First-principles data

cubic VC in No. 225, (100) face, slab thickness 16.6 Å, 1×1 surface unit cell, geometry optimized, interplanar distance at the cut 2.07 Å, mixed V/C termination on both faces, uppermost C atom by r2SCAN → atomic displacement along the outward surface normal from the bulk-truncated position 0.03 Å, in-plane shift Δr_∥ from the bulk lattice site 0.00 Å, net Bader charge -1.50 e, minimum C-V distance 2.08 Å
AuSn in P63/mmc, (0001) surface, NiAs-type structure, 16.8 Å slab, relaxed in the 1×1 cell, cut between atomic planes 1.40 Å apart, with Sn outermost on one side and Au on the other, on the side cut with Sn outermost, for the outermost Sn atom by r2SCAN (remark: the clean faces are a reconstruction, which may need heat to form) → atomic displacement along the outward surface normal from the bulk-truncated position -0.08 Å, in-plane shift Δr_∥ from the bulk lattice site 0.00 Å, net Bader charge 0.60 e, minimum Sn-Au distance 2.804 Å
tetragonal Al3Zr in No. 139, (110) face, D023 structure, 17.0 Å slab, relaxed in the 1×1 cell, a cut that shares one atomic plane's atoms between the two sides, with Al outermost on both sides, for the Al atom 2.43 Å below the outermost atom by r2SCAN (remark: r2SCAN probably overstates the clean faces' magnetism) → atomic displacement along the outward surface normal from the bulk-truncated position 0.17 Å, in-plane shift Δr_∥ from the bulk lattice site 0.01 Å, net Bader charge -0.37 e, minimum Al-Al distance 2.805 Å
trigonal Al3Ni2 in No. 164, (10-10) face, D513 structure, 17.3 Å slab, relaxed in the 1×1 cell, cut between atomic planes 1.16 Å apart, with Al outermost on one side and Ni and Al on the other, on the side cut with Al outermost, for the Al atom 2.30 Å below the outermost atom by r2SCAN → atomic displacement along the outward surface normal from the bulk-truncated position -0.06 Å, in-plane shift Δr_∥ from the bulk lattice site 0.00 Å, net Bader charge 1.73 e, minimum Al-Ni distance 2.422 Å
FePt in P4/mmm, (001) surface, L10 structure, 18.6 Å slab, relaxed in the 1×1 cell, cut between atomic planes 1.86 Å apart, with Fe outermost on one side and Pt on the other, on the side cut with Fe outermost, for the outermost Fe atom by PBEsol → atomic displacement along the outward surface normal from the bulk-truncated position -0.04 Å, in-plane shift Δr_∥ from the bulk lattice site 0.00 Å, net Bader charge 0.35 e, minimum Fe-Pt distance 2.623 Å, atomic moment μ_at 2.95 Bohr magnetons
cubic AlN in No. 216, (110) face, slab thickness 18.5 Å, 1×1 surface unit cell, geometry optimized, interplanar distance at the cut 1.54 Å, mixed Al/N termination on both faces, uppermost N atom by r2SCAN → atomic displacement along the outward surface normal from the bulk-truncated position -0.02 Å, in-plane shift Δr_∥ from the bulk lattice site 0.04 Å, net Bader charge -2.34 e, minimum N-Al distance 1.779 Å